Calculations on Sn3CuO4 [P4mm] with PBE+D3(BJ) yield an a-axis lattice constant of 3.839 Å and a cell parameter along the c axis of 8.839 Å.

With PET-OMat-S (machine-learned potential), we obtain for ordered In0.5Ga0.25Al0.25Sb [Pmm2] a bulk modulus of 41 GPa.

Calculations on HfZr2N3 [Immm] with SevenNet-l3i5 (machine-learned potential) yield a bulk modulus of 251 GPa.

With rev-vdW-DF2, we obtain for an isolated sheet of monoclinic germanium monophosphide (2-layer-thick film) a CBM effective mass of 0.32 m₀.